Computed values

Ti₄CN₃ (R3̄m), Pd in dilute solid solution
functional: r2SCAN
solution energy of Pd: 3.55 eV
dissolution energy of palladium at saturation: 3.91 eV
ΔV_rel(Pd): 13.2 Å3

B31 NiSi, Pd in dilute solid solution
functional: r2SCAN
solution energy of Pd: -0.60 eV
dissolution energy of palladium at saturation: 0.40 eV
ΔV_rel(Pd): 5.8 Å3

Ti₉C₂N₄ (P3̄c1), Pd in dilute solid solution
functional: r2SCAN
solution energy of Pd: 1.74 eV
dissolution energy of palladium at saturation: 2.61 eV
ΔV_rel(Pd): 15.5 Å3